* Na3MnCr3O8 (R-3m): r²SCAN+U hole effective mass in the ab plane 4.7 m_0, m*h,∥c 8.4 m_0
* Hf5Fe4Rh (P4/mmm): r²SCAN formation enthalpy -0.30 eV per atom
* FeSeBr7 (Pc): r²SCAN+U+rVV10 largest magnetic moment from the spin density integrated over an atomic sphere 3.88 μB, stabilization energy of the best altermagnetic state over the best competing magnetic state -0.4 meV per magnetic atom
* Li2SrMnCl6 (R3): HSE largest sphere-integrated Mn moment magnitude 4.52 μB
* CaPtCl6 (C2/c): r²SCAN+rVV10 zz component of the Ca electric-field-gradient tensor in its principal axis system -2.14 ×10²¹ V/m², (Vxx − Vyy)/Vzz at the Ca site 0.79, Ca quadrupolar coupling constant CQ (absolute value) 2.11 MHz, frequency of the uppermost Ca NQR line 0.421 MHz
* V5Cr4Ni (P4/mmm): r²SCAN saturation magnetisation μ_0M_s 0.053 T, spin polarization P at the Fermi energy -64 %
* C13H12Br2N4OZn (P-1): r²SCAN+rVV10 shortest N–H bond length 1.03 angstrom, shortest C–H bond length 1.08 angstrom, shortest C–O bond length 1.26 angstrom, shortest C–N bond length 1.30 angstrom, shortest C–C bond length 1.37 angstrom, shortest Zn–N bond length 2.03 angstrom
* AgMnOS (P4/nmm): r²SCAN zz component of the Ag electric-field-gradient tensor in its principal axis system 5.81 ×10²¹ V/m², (Vxx − Vyy)/Vzz at the Ag site 0.00, zz component of the Mn electric-field-gradient tensor in its principal axis system -2.98 ×10²¹ V/m², (Vxx − Vyy)/Vzz at the Mn site 0.00, Mn quadrupolar coupling constant CQ (absolute value) 23.8 MHz, frequency of the uppermost Mn NQR line 7.14 MHz
* Bi3MnS6 (P21/m): r²SCAN zz component of the Mn electric-field-gradient tensor in its principal axis system -1.16 ×10²¹ V/m², (Vxx − Vyy)/Vzz at the Mn site 0.45, Mn quadrupolar coupling constant CQ (absolute value) 9.27 MHz, frequency of the uppermost Mn NQR line 2.68 MHz
* BaSn2GeBr8 (P2/m): r²SCAN+rVV10 energy separation between the two highest valence bands 0.79 eV
* KYMgS3 (P2_1/m): r²SCAN+rVV10 shifted to the HSE06 gap refractive index (589 nm, 35° from c) 2.03, refractive index at 589 nm in a direction 50° from the a axis 2.13, refractive index n along [010] at λ = 589 nm 2.14
* Ag2HgSiS4 (Pmn2_1): r²SCAN mh* along a 0.54 m_0, effective hole mass parallel to b 1.4 m_0, m*h,∥c 2.2 m_0
* K4UTa3O12 (Im-3m): HSE calculated bandgap 3.35 eV
* ScZrPtGa (Amm2): r²SCAN imaginary part of the interband dielectric function at 0.5 eV 41, imaginary part of the interband dielectric function at 0.75 eV 48, imaginary part of the interband dielectric function at 1 eV 34, imaginary part of the interband dielectric function at 1.25 eV 29, imaginary part of the interband dielectric function at 1.5 eV 31, imaginary part of the interband dielectric function at 2 eV 19
* Sc2Ir5B4 (Fmmm): r²SCAN Sc 3d electron count per atom (filled states) 1.7, centre of gravity of the occupied Sc 3d states with respect to the Fermi energy -2.71 eV, Ir 5d electron count per atom (filled states) 7.8, centre of gravity of the occupied Ir 5d states with respect to the Fermi energy -4.24 eV, B 2p electron count per atom (filled states) 2.6, centre of gravity of the occupied B 2p states with respect to the Fermi energy -5.19 eV
* CaAgAuSn (F-43m): r²SCAN V/N 21.4 Å3/atom
* Ag2SiSe3 (P21/c): r²SCAN average electron effective mass 0.19 m_0
* Mg2Pd3P2 (C2/m): r²SCAN elastic constant C46 0.1 GPa
* BiMn2O2(AsO4) (Pnma): r²SCAN+U effective hole mass parallel to b 1.1 m_0, m*h,∥c 3.8 m_0
* Y3MgPt12 (P4/mmm): r²SCAN shortest Mg–Pt bond length 2.77 angstrom, shortest Pt–Pt bond length 2.77 angstrom, shortest Y–Pt bond length 2.87 angstrom
* La3IrO7 (Cmcm): r²SCAN m*h,∥c 2.7 m_0, mh* along a 7.7 m_0, effective hole mass parallel to b 11 m_0
* Sr2Pt2Bi (C2/c): r²SCAN+rVV10 zz component of the Sr electric-field-gradient tensor in its principal axis system 5.42 ×10²¹ V/m², (Vxx − Vyy)/Vzz at the Sr site 0.77, Sr quadrupolar coupling constant CQ (absolute value) 39.9 MHz, frequency of the uppermost Sr NQR line 6.33 MHz, zz component of the Bi electric-field-gradient tensor in its principal axis system 33.6 ×10²¹ V/m², (Vxx − Vyy)/Vzz at the Bi site 0.41
* Ca2Zn6Ga (P-3m1): r²SCAN volume-specific absorption cross-section σ_abs/V of a small sphere in H₂O (400–700 nm) 15 μm²/μm³, volume-specific absorption cross-section σ_abs/V of a small sphere in H₂O (700–1350 nm) 2.6 μm²/μm³
* Y3Rh7Ge4 (C2/m): r²SCAN ε′(633 nm) -0.37, imaginary part of the relative permittivity at 633 nm 24